DFT results

When an oxygen vacancy near the a-Al<sub>2</sub>O<sub>3</sub>/β-Ga<sub>2</sub>O<sub>3</sub>(-201) interface (within non-crystalline Al<sub>2</sub>O<sub>3</sub>, 1.0 Å from interface no. 2) is calculated with TASK (remark: one site in one model; shallow levels aren't counted; a lower structure may be missing), the stable charge with the Fermi level at the VBM of β-Ga2O3 is 2 e and the stable charge with the Fermi level at the CBM of β-Ga2O3 is 0.00 e.
We ran TASK on an O vacancy with 2 N in place of 2 O beside it near the interface of amorphous SiO2 on β-Ga2O3(-201) (β-Ga<sub>2</sub>O<sub>3</sub>, d = 1.0 Å from interface 1) (remark: one site in one model; shallow levels aren't counted; probably a metastable form; a more oxidized form may be more stable) and found that its stable charge with the Fermi level at the VBM of β-Ga2O3 is 4 e.